DFT results

ordered Sn₀.₅Ge₀.₂₅Si₀.₂₅ (space group Pmm2), uniaxial [001] strain of +0.5% / DFT (PBE) / lattice constant a 4.279 Å / lattice constant b 4.339 Å / lattice constant c 6.222 Å / density 4.861 g/cm³ / mean distance to the nearest neighbour 2.588 Å / shortest distance from Ge to its first shell of neighbours 2.517 Å
Ag₂PbGeS₄ (space group C2/m) / r2SCAN meta-GGA / calculated band gap 0.00 eV; vs expt.: Ag2PbGeS4 (orthorhombic, Ama2): band gap = 1.68 eV
LaYO₃ (lanthanum yttrium oxide) (space group P3m1), under biaxial strain of +4.5% in the (101̄0) plane / MACE-MPA-0+D3(BJ) (machine-learned potential) / volume 15.5 Å³/atom
InAl₅N₅Sb (space group P3m1) / optB88-vdW / density of states within about 0.4 eV of the Fermi level 0.127 states/eV per atom
ordered Sr₀.₅Ca₀.₅Zr₀.₅Ti₀.₅O₃ (space group I4̄), uniaxial [100] strain of +1% / DFT (PBEsol) / calculated smallest direct gap 2.885 eV
Fe₂Ni₂O (space group Cmmm), uniaxial [001] strain of -0.75% / DFT (PBEsol) / density of states within about 0.2 eV of the Fermi level 0.685 states/eV per atom / spin polarisation near the Fermi level -49.71 % / largest spin moment on one atom 2.886 μB / energy relative to the unstrained cell 0.443 meV/atom / uniaxial stress, positive in tension -1.639 GPa
IrNiSi₂ (space group Pm) / MACE-MPA-0 (machine-learned potential) (remark: without LO-TO splitting) / highest zone-center phonon frequency 415 cm-1
ScYAl₄N₆ (space group Cm) / PET-OMat-S (machine-learned potential) / formation energy -1.50 eV/atom